Simulation summary

formula & space group & case & method & remark & result \\
\hline
ilmenite-type MgGeO$_{3}$ & R$\bar{3}$ & Mn incorporated on the Mg sublattice, 1 of 8 replaced & HSE & doubtful: it includes the strain energy of another functional's geometry & substitution energy E$_{sub}$ 2.0 eV \\
WSi$_{5}$C$_{5}$N & P1 & dopants on mutually distant sites & HISS & doubtful: it includes the strain energy of another functional's geometry & defect pairing energy (negative when pairing is favourable) -0.039 eV \\
NaBS2 & R-3c & Se substituting for S (2-fold site), 1 in 24 & HSE & - & unit cell dimension a 15.18 Å; c-axis lattice parameter 7.597 Å; doped-site bond distance d$_{avg}$, averaged over the 2 nearest neighbours 1.954 Å; change in cell volume per atom 0.737 % \\
(100) NbSiSb surface & P4/nmm & thickness t = 9.1 Å & AM05 & - & N(E) within ~0.2 eV of E$_{F}$ 0.558 states/eV per atom \\